Crystal; Functional; Remark; ΔHr(T = 298 K) [kJ mol⁻¹]
gas-phase oxidative addition MoCp(CO)(NO) + NH3 → MoH(NH2)Cp(CO)(NO); PW6B95-D3(BJ)//ωB97X-D3(BJ) (ωB97X-V for some structures); the same calculation in ωB97M-V missed its lab check on transition metals' reaction enthalpies; -40.6